DFT results

| crystal | symmetry | system | theory | remark | result |
|---|---|---|---|---|---|
| cubic SrTiO3 | Pm-3m | -1.2% uniaxial strain along [110] | DFT-PBEsol | - | ΔE vs. the undeformed cell 1.659 meV per atom; uniaxial tensile stress (negative in compression) -3.521 GPa |
| gallium aluminum nitride Ga₂AlN₃ | P3m1 | (0001) plane strained biaxially by +1.5%, remaining dimensions unchanged | SevenNet-l3i5+D3(BJ) (machine-learned potential) | - | ΔE vs. the undeformed cell 7.203 meV per atom; average in-plane normal stress (+ tensile, − compressive) 6.666 GPa |
| magnesium zinc oxide Mg₂ZnO₃ | P3̄m1 | (0001) plane strained biaxially by +2%, remaining dimensions unchanged | PET-OMat-S (machine-learned potential) | - | ΔE vs. the undeformed cell 8.994 meV per atom; average in-plane normal stress (+ tensile, − compressive) 7.057 GPa |
| ordered FeAs₀.₅Sb₀.₅ | Amm2 | biaxial ε_∥ = +1%, (001) plane | PET-OMat-S (machine-learned potential) | - | ΔE vs. the undeformed cell 1.829 meV per atom; average in-plane normal stress (+ tensile, − compressive) 1.789 GPa |
| BaPbSn2F8 | - | sheet, -1.5% biaxial strain in its plane | DFT-PBE | - | ΔE vs. the undeformed cell 3.057 meV per atom; average in-plane stress (tensile positive) -0.925 N/m |
| matlockite-type BaBrF | P4/nmm | [110] axis strained uniaxially by -2.4% | PET-OMat-S (machine-learned potential) | - | ΔE vs. the undeformed cell 2.360 meV per atom; uniaxial tensile stress (negative in compression) -1.186 GPa |
| TiSnSe4 | - | sheet, +1.2% biaxial strain in its plane | PET-OMat-S (machine-learned potential) | - | ΔE vs. the undeformed cell 2.404 meV per atom; average in-plane stress (tensile positive) 0.769 N/m |
| ordered Sn₀.₂₅Si₀.₂₅Ge₀.₅ | P3m1 | [112̄0] axis strained uniaxially by -1.2% | DFT-PBE | - | ΔE vs. the undeformed cell 1.200 meV per atom; uniaxial tensile stress (negative in compression) -1.181 GPa |
| Al3P2As | P3m1 | +1% uniaxial strain along [0001], other dimensions held | GFN1-xTB (tight binding) | - | ΔE vs. the undeformed cell 0.915 meV per atom; uniaxial tensile stress (negative in compression) 1.345 GPa |
| MgAgP | Pnma | +3% biaxial strain in the (001) plane, other dimensions held | CHGNet 0.3.0+D3(BJ) (machine-learned potential) | - | ΔE vs. the undeformed cell 11.95 meV per atom; average in-plane normal stress (+ tensile, − compressive) 3.929 GPa |
| MoSSe | P3̄m1 | (0001) plane strained biaxially by +3.6%, remaining dimensions unchanged | PBE+D3(BJ) | - | ΔE vs. the undeformed cell 34.41 meV per atom; average in-plane normal stress (+ tensile, − compressive) 7.915 GPa |
| ordered Zn₀.₅Cd₀.₅PS₃ | - | 2D form, -1% in-plane biaxial strain | PET-OMat-S (machine-learned potential) | - | ΔE vs. the undeformed cell 1.683 meV per atom; average in-plane stress (tensile positive) -0.842 N/m |
| cubic BaO₃Ti | - | -3.6% uniaxial deformation along [110], cell otherwise fixed | rigid-ion Morse (force field) | - | ΔE vs. the undeformed cell 17.51 meV per atom; uniaxial tensile stress (negative in compression) -12.69 GPa |
| PbGe | F-43m | +1.6% uniaxial strain along [111] | PET-OMAD-S (machine-learned potential) | - | ΔE vs. the undeformed cell 0.889 meV per atom; uniaxial tensile stress (negative in compression) 0.582 GPa |
| Ge-III | - | [110] axis strained uniaxially by -1.2% | Tersoff (force field) | - | ΔE vs. the undeformed cell 0.640 meV per atom; uniaxial tensile stress (negative in compression) -0.780 GPa |
| hafnium tin selenide HfSnSe₄ | - | 2D form, uniaxially strained by -2% along a shortest lattice vector | SevenNet-0 (machine-learned potential) | - | ΔE vs. the undeformed cell 2.207 meV per atom; uniaxial membrane stress (negative in compression) -0.851 N/m |
| ordered Cd₀.₂₅Zn₀.₇₅Se₀.₅Te₀.₅ | Pm | biaxial ε_∥ = +2.4%, (001) plane | DFT-r2SCAN | - | ΔE vs. the undeformed cell 8.855 meV per atom; average in-plane normal stress (+ tensile, − compressive) 2.192 GPa |
| ordered YSc₂.₅Ga₀.₅N₄ | P4/mmm | biaxial ε_∥ = +2%, (001) plane | DFT-PBEsol | - | ΔE vs. the undeformed cell 10.68 meV per atom; average in-plane normal stress (+ tensile, − compressive) 6.880 GPa |
| ordered In₀.₂₅Ga₀.₇₅As₀.₅Sb₀.₅ | P3m1 | biaxial ε_∥ = +0.8%, (0001) plane | DFT-PBE | - | ΔE vs. the undeformed cell 1.184 meV per atom; average in-plane normal stress (+ tensile, − compressive) 0.823 GPa |
| TaNbMoSi6 | P2 | -1% uniaxial strain along [001] | PET-MAD-S 1.6 (machine-learned potential) | - | ΔE vs. the undeformed cell 1.410 meV per atom; uniaxial tensile stress (negative in compression) -3.355 GPa |
| B₆Ni₂₀Sn₃ | Fm3̄m | [111] axis strained uniaxially by +1.5% | PET-OMat-S (machine-learned potential) | - | ΔE vs. the undeformed cell 1.457 meV per atom; uniaxial tensile stress (negative in compression) 2.945 GPa |
| indium gallium aluminum nitride InGa₃Al₂N₆ | Cm | [010] axis strained uniaxially by -1% | DFT-PBE | - | ΔE vs. the undeformed cell 0.987 meV per atom; uniaxial tensile stress (negative in compression) -2.639 GPa |
| zirconium ruthenium silicide ZrRuSi | P6̄2m | (112̄0) plane strained biaxially by +3%, remaining dimensions unchanged | PET-MAD-S 1.6 (machine-learned potential) | - | ΔE vs. the undeformed cell 34.36 meV per atom; average in-plane normal stress (+ tensile, − compressive) 11.01 GPa |
| Ge₃Ni₂PdTaTi₂ | Amm2 | biaxial ε_∥ = -0.75%, (001) plane | vdW-DF | - | ΔE vs. the undeformed cell 1.316 meV per atom; average in-plane normal stress (+ tensile, − compressive) -1.835 GPa |
| SnGe | F-43m | -1.5% biaxial strain in the (001) plane | PET-OMAD-S (machine-learned potential) | - | ΔE vs. the undeformed cell 3.116 meV per atom; average in-plane normal stress (+ tensile, − compressive) -1.169 GPa |
| PbHfO3 | P4mm | +1.6% uniaxial strain along [001], other dimensions held | PET-OMat-S (machine-learned potential) | - | ΔE vs. the undeformed cell 1.969 meV per atom; uniaxial tensile stress (negative in compression) 2.553 GPa |
| ZrTa4W3C8 | R3m | -2.4% biaxial strain in the (0001) plane, other dimensions held | DFT-PBEsol | doubtful | ΔE vs. the undeformed cell 32.16 meV per atom |
| ordered Mg₀.₇₅Hg₀.₂₅O | Cmmm | biaxial ε_∥ = -1.5%, (100) plane | PET-OMAD-S (machine-learned potential) | - | ΔE vs. the undeformed cell 3.770 meV per atom; average in-plane normal stress (+ tensile, − compressive) -3.777 GPa |
| hexagonal Br₃La | P6₃/m | (0001) plane strained biaxially by +2.4%, remaining dimensions unchanged | vdW-DF2 | - | ΔE vs. the undeformed cell 6.426 meV per atom; average in-plane normal stress (+ tensile, − compressive) 1.164 GPa |
| intermetallic ScNbSn₄ | I422 | (110) plane strained biaxially by +1.5%, remaining dimensions unchanged | MACE-MPA-0 (machine-learned potential) | - | ΔE vs. the undeformed cell 4.322 meV per atom; average in-plane normal stress (+ tensile, − compressive) 1.875 GPa |
| ZrTiSe4 | I-4m2 | +1.5% biaxial strain in the (001) plane | PET-OMat-S (machine-learned potential) | - | ΔE vs. the undeformed cell 5.625 meV per atom; average in-plane normal stress (+ tensile, − compressive) 2.300 GPa |
| A-type O₃Pr₂ | P3̄m1 | biaxial ε_∥ = +2%, (101̄0) plane | MACE-MPA-0 (machine-learned potential) | - | ΔE vs. the undeformed cell 4.260 meV per atom; average in-plane normal stress (+ tensile, − compressive) 2.050 GPa |